## CoNi3Si4 (011) (#11), NSP calculation
RPBE results
work function Φ: 4.48 eV

## HoPt7 (110) (#225)
DFT (r2SCAN) results
work function Φ: 4.70 eV

## La2Pt4B (20-3) (#12)
DFT (r2SCAN) results
work function Φ: 3.32 eV

## Cr3RhN (110) (#221)
DFT (PBEsol) results
work function Φ: 3.77 eV